Simulation summary

W at the Σ3 (112)[1-10] symmetric tilt grain boundary in fcc Cu, substituting for Cu on the boundary plane, one solute atom per 0.63 nm² by r²SCAN (remark: this method missed its lab check) → solute segregation energy, referenced to a substitutional site in bulk Cu (negative values favour segregation) 0.06 eV